Computed values

compound, space group, functional, remark, E_form [eV/atom]
Mg5Au3, Cmmm, r2SCAN+SOC, doubtful: it includes the strain energy of another functional's geometry, -0.5
In2Al2N3P, Pmm2, PET-OMAD-S (machine-learned potential), -, -0.5
Li2MgGeS4, I-4, PET-OMat-S+D3(BJ) (machine-learned potential), -, -1.2
Y4Ru3In, P4/mmm, r2SCAN+rVV10, doubtful: it includes the strain energy of another functional's geometry, -0.4
HgPbO3, R3c, MACE-MPA-0 (machine-learned potential), -, -0.7
TaVIr6Al4, I4/mmm, SOGGA, -, -0.8
Sc6PtAuIn4, I4/mmm, PET-MAD-S 1.6 (machine-learned potential), -, -0.7
Ti4In2CO, P-3m1, WC, -, -1.1
La2YCd, P4/mmm, DFT-PBEsol, -, -0.1
Sr3In4O9, R3, DFT-HSE06, -, -2.0
TiNb2AlC2, P3m1, PET-OMat-S (machine-learned potential), -, -0.7
CsRbBr2F2, I4mm, optPBE-vdW, -, -2.1